Computed values

When Na3ScGe2Se6 [P-31c] is calculated with r²SCAN+rVV10, the shear modulus is 21 GPa and the Young's modulus is 52 GPa.

We ran PBEsol on Zr5Nb3N8 [Im-3m] and found that its bulk modulus is 292 GPa.

We ran HSE06 on Gd₂La₂Si₂O₇S₃ [I4₁/amd, No. 141] and found that its theoretical band gap is 3.67 eV.

We ran r²SCAN on the (111) ordered LiHf₀.₅Zr₀.₅CoSi surface [P4̄m2, No. 115] (spin-restricted) and found that its surface energy is 2.00 J/m2.

When Ga₂Ge₂O₇ [C2/m, No. 12] is calculated with r²SCANh, the theoretical band gap is 4.35 eV.

When Zr4Si5Se3 [P4mm] is calculated with PBEsol, the shear modulus is 67 GPa and the Young's modulus is 170 GPa.

We ran r²SCAN on Rh₂Ge [Fm3̄m, No. 225] and found that its formation energy is -0.41 eV/atom.

We ran HSE06 on La2AlVO6 [C2/m] and found that its volume is 11.4 Å³/atom.

When Ca₂YMg₂Ge₂O₁₂As [I4₁/acd, No. 142] (ion: Mn2+, site: Mg) is calculated with r²SCAN+U, scaled to measurement, the energy of Mn²⁺'s emission from r2SCAN+U is 1.67 eV.

We ran derived from HSE06, and from the study of a defect (r²SCAN, against HSE06's band edges, with one trapped carrier's self-interaction removed) on Be_Al in AlGaZnGeN₄ [I4̄, No. 82] and found that its distance of the dopant's acceptor level from the nearer band edge is 0.64 eV.

When Al₆Cd₂Te₁₁ [C2, No. 5] is calculated with derived from HSE06, and from the study of doping limits (r²SCAN+rVV10, against HSE06's band edges), the span between the two doping limits is 0.98 eV.

We ran r²SCAN+rVV10 on AlPO₇NH₃S [P3, No. 143] and found that its magnetic moment is 0.00 μB/atom.

We ran r²SCAN on Mg₆Se₅S [C2/m, No. 12] and found that its volume is 19.9 Å³/atom.

When RaSiP₂ [C2/c, No. 15] is calculated with r²SCANh, the volume is 26.8 Å³/atom.

When cubic Cr₃B₇O₁₃Br boracite is calculated with r²SCAN+U, the shear modulus is 107 GPa and the Young's modulus is 266 GPa.

We ran r²SCAN on the (110) Ru₂PrB₂ surface [Fddd, No. 70] and found that its work function is 4.32 eV.

When Bi₈La₁₀O₂₇ [P1, No. 1] (element: O, temperature: 1200, vacancies: 2) is calculated with PET-MAD corrected by r²SCAN, by classical dynamics (remark: from a line fitted to a curved Arrhenius plot), the activation energy of O's diffusion with 2% of its sites empty, in dynamics under a potential corrected by DFT is 0.79 eV.

When KTa3O8 [Cmcm] is calculated with r²SCAN+rVV10, the bulk modulus is 74 GPa.

We ran r²SCAN on CuPt₂B₂ [P3̄m1, No. 164] and found that its density is 13.05 g/cm³, its energy above competing phases is 136 meV/atom, its cohesive energy is 5.59 eV/atom and its states at Fermi level is 0.28 per eV per atom.

We ran r²SCAN on LiB₁₁C₃ [Ima2, No. 46] and found that its volume is 7.0 Å³/atom.

When Vac_N (q = 0) in W₁₅Li₁₃N₂₈ [R3, No. 146] is calculated with r²SCAN, the change of the net moment by a vacancy is 0.00 μB.

When the (112̄0) Ta₂Hf₃Si₃B surface [P6₃/mcm, No. 193] is calculated with r²SCAN, the work function is 4.33 eV.

We ran a learned potential, on slabs that it relaxed and DFT didn't on Ca4Sb5 [I4/mmm] (face: (0 0 1)) and found that its mean surface energy of the equilibrium shape, from slabs that a learned potential relaxed and DFT didn't is 0.30 J/m², its share of the equilibrium shape on its main form of face, from slabs that a learned potential relaxed and DFT didn't is 62 %, its flatness of the equilibrium shape, from slabs that a learned potential relaxed and DFT didn't is 1, its elongation of the equilibrium shape, from slabs that a learned potential relaxed and DFT didn't is 1.73, its sphericity of the equilibrium shape, from slabs that a learned potential relaxed and DFT didn't is 0.89 and its share of the equilibrium shape on {001}, from slabs that a learned potential relaxed and DFT didn't is 0.00 %.

We ran r²SCAN on TaMgYSrO₆ [Pc, No. 7] and found that its volume is 12.2 Å³/atom.